First-principles data

Measurements on Ag (Fm-3m) find a mean surface energy of 1.13 J/m². Within DFT-PBEsol, fcc Ag(311) (4.9-Å-thick slab) is found to have a surface energy of 1.2 J/m^2.
orthorhombic BaZn2(110) in Imma (8.4-Å-thick slab) was studied in DFT-HSE06 (remark: doubtful: it includes the strain energy of another functional's geometry), where its surface energy equals 0.6 J/m^2.
Within DFT-r2SCAN, tetragonal Ti4Ru5Ge(110) in P4/mmm (8.6-Å-thick slab) is found to have a surface energy of 2.4 J/m^2.
Within optPBE-vdW, tetragonal Sc2NbSi2(101) in P4/mbm (13.0-Å-thick slab) (remark: doubtful: it includes the strain energy of another functional's geometry) is found to have a surface energy of 2.0 J/m^2.
Within BEEF-vdW, orthorhombic Mg2YAu(110) in Cmcm (12.1-Å-thick slab) (remark: doubtful: it includes the strain energy of another functional's geometry) is found to have a surface energy of 1.1 J/m^2.
Within DFT-PBEsol, cubic NiAl12(001) in Im-3 (11.2-Å-thick slab) is found to have a surface energy of 1.1 J/m^2.
monoclinic Ca3Pd4Bi2(001) in C2/m (8.9-Å-thick slab) was studied in DFT-PBEsol, where its surface energy equals 0.8 J/m^2.
tetragonal LaSnSe(100) in P4/nmm (12.5-Å-thick slab) was studied in DFT-PBEsol, where its surface energy equals 1.0 J/m^2.